formula; symmetry; system; theory; remark; result
monoclinic aluminum orthoniobate; -; +2.4% uniaxial strain along [100]; PBEsol; -; "strain energy per atom 4.299 meV atom⁻¹; applied uniaxial stress (σ > 0 for tension) 5.054 GPa"
FePO₃; #160; -1% biaxial strain in the (0001) plane; PET-OMat-S (machine-learned potential); -; "strain energy per atom 1.910 meV atom⁻¹; avg. in-plane stress (+ = tension) -2.282 GPa"
TiZrBa₂O₆; #123; +1.6% uniaxial strain along [110], other dimensions held; SevenNet-l3i5 (machine-learned potential); -; "strain energy per atom 3.085 meV atom⁻¹; applied uniaxial stress (σ > 0 for tension) 4.257 GPa"
HgZnAl6; P4/mmm; -1.2% biaxial strain in the (110) plane; r2SCAN; doubtful; strain energy per atom 2.764 meV atom⁻¹
BiSbO4; Cmmm; +1.6% uniaxial strain along [001]; PBE; -; "strain energy per atom 2.429 meV atom⁻¹; applied uniaxial stress (σ > 0 for tension) 3.334 GPa"
β-tungsten silicide; -; +1.5% biaxial strain in the (10-10) plane; PET-OMAD-S (machine-learned potential); -; "strain energy per atom 8.574 meV atom⁻¹; avg. in-plane stress (+ = tension) 6.658 GPa"
stannite-type CZGeSe; -; +1% biaxial strain in the (001) plane; PBEsol; -; "strain energy per atom 0.966 meV atom⁻¹; avg. in-plane stress (+ = tension) 0.749 GPa"
BeZnO2; P3m1; +0.75% biaxial strain in the (0001) plane; PET-MAD-S 1.6 (machine-learned potential); -; "strain energy per atom 0.904 meV atom⁻¹; avg. in-plane stress (+ = tension) 2.047 GPa"